Within PBE0@PBE, the (010) Al₃GaAs₃Sb surface (space group Cm) (10.2 Å thick film) is found to have an electron affinity of 3.94 eV.

the (112̄0) Ge₂SiC surface (space group P3m1) (7.1 Å thick film) was studied in r²SCAN+rVV10, where its electron affinity equals 4.57 eV.

A 2D form of PbSe (space group Cmcm) (2 ML) was studied in PBEsol, where its electron affinity equals 3.50 eV. In the lab, PbSe (Fm-3m) shows an electron affinity of 4.2 eV.

Within LDA, a sheet of β-PbO (space group Pbcm) (4 layers) is found to have an electron affinity of 2.95 eV.

A 2D form of BiSb₃SeTe₅ (space group Cm) (3 ML) was studied in r²SCAN+rVV10 (remark: doubtful), where its electron affinity equals 4.26 eV.

Within PBEsol, the (001) surface of Na4ZnCdS4 (space group I222) (10.9 Å film) is found to have an electron affinity of 2.70 eV.

A 2D form of WSSe was studied in BLYP (remark: doubtful), where its electron affinity equals 4.16 eV.

Within PBE, the (010) GeSi₂N₄ surface (space group P2₁/m) (7.5 Å thick film) is found to have an electron affinity of 4.94 eV.

A neutral selenium monovacancy (next to 1 Ga and 2 In) in a sheet of GaInSe₂ (48-atom simulation cell) was studied in r²SCAN (remark: doubtful), where its electron affinity equals 3.78 eV.

Within PBE, the (100) HgNa₂O₂ surface (space group I4/mmm) (6.9 Å thick film) is found to have an electron affinity of 2.26 eV.

Within PBE, the (110) SiO₂ surface (space group I4̄) (18.5 Å thick film) is found to have an electron affinity of 3.82 eV. Experimentally, SiO2 (amorphous) has an electron affinity of 0.9 eV (300 K, approximate).

Within RPBE, the (001) ZnMg₄O₅ surface (space group Immm) (7.5 Å thick film) is found to have an electron affinity of 2.36 eV.

the (110) zincblende MgSe surface (6.3 Å thick film) was studied in PBE+D3(BJ), where its electron affinity equals 3.32 eV.

The (11-20) surface of CuInPI (space group R3m) (18.6 Å film) was studied in PBEsol, where its electron affinity equals 3.87 eV.

the (001) rock-salt KCl surface (9.3 Å thick film) was studied in LDA, where its electron affinity equals 1.42 eV. Measurements on KCl (Fm-3m) find an electron affinity of 0.38 eV (single crystal, additively coloured crystal with K colloids, 300-450 C, assuming metal work function 2.2 eV, electronic conductivity temperature dependence).

Within PBEsol, a 2D form of Ga₆TeS₂Se₃ is found to have an electron affinity of 3.56 eV.